scandium monoarsenide in P6_3/mmc, relaxed from the NiAs structure type
functional: DFT (PBEsol)
electronic density of states near the Fermi level (within about 0.2 eV): 0.188 states/eV per atom
total energy with respect to the NaCl-type structure: 88.05 meV/atom